Simulation summary

InGa₄P₂As₃ in Imm2 by r²SCAN => theoretical minimum direct band gap 0.950 eV
C₂₀H₁₄N₄ in P1̄, under 3 GPa pressure by CAM-B3LYP => theoretical minimum direct band gap 5.332 eV
PbCuSeF in P4/nmm by HSE06 => theoretical minimum direct band gap 2.015 eV, hole effective mass (harmonic mean over directions) 0.821 m₀
SrAsP2 in P-1 by LDA => theoretical minimum direct band gap 0.802 eV
Pb₃CdS₂Se₂ in R3m, biaxially strained by -1.5% in the (112̄0) plane by r²SCAN+rVV10 => theoretical minimum direct band gap 0.782 eV
RbMgBiCl6 in P312, at 3 GPa by N12 => theoretical minimum direct band gap 4.141 eV
ZnGaF₅ in Immm, [100] axis strained uniaxially by -3% by PBEsol => theoretical minimum direct band gap 4.054 eV
Na₂ZrSeO₆ in R3̄ by PBEsol => theoretical minimum direct band gap 1.870 eV
Hf₅S₂Se₈ in C2/m by HSE06 => theoretical minimum direct band gap 1.277 eV
C₁₈H₈N₄O₂ in C2/m, under 6 GPa pressure by B1WC => theoretical minimum direct band gap 2.408 eV
ZnTa₂O₆ in C2, biaxially strained by +1.2% in the (001) plane by HSE06 => theoretical minimum direct band gap 5.614 eV; vs expt.: unstrained ZnTa2O6 (Pbcn): band gap 4.36 eV
In₃Al₂PSb₄ in C2, biaxially strained by -3% in the (001) plane by WC => theoretical minimum direct band gap 0.625 eV